DFT results

Mn8H5 [P-4m2] was studied in DFT-r2SCAN, where its mean atomic volume equals 9.3 Å3/atom.

Within DFT-r2SCAN, Zn3SeS2 [Cc] is found to have a lattice thermal conductivity κ_a at 300 K from r2SCAN BTE calculations of 18.69 W/mK, a lattice thermal cond. κ_latt ∥ b (T = 300 K, r2SCAN, Boltzmann eq.) of 16.58 W/mK, a κ_L,c(300 K) from DFT (r2SCAN) + phonon BTE of 18.90 W/mK, a cutoff MFP giving half of the total lattice thermal conductivity at 300 K by the BTE with the r2SCAN meta-GGA of 215.8 nm, a lattice contribution to the thermal conductivity at 300 K (directional average, single isotope per element, r2SCAN + BTE) of 18.80 W/mK and a τ_4ph⁻¹/τ_tot⁻¹ for heat-carrying modes (r2SCAN-BTE, T = 300 K) of 14.3 %.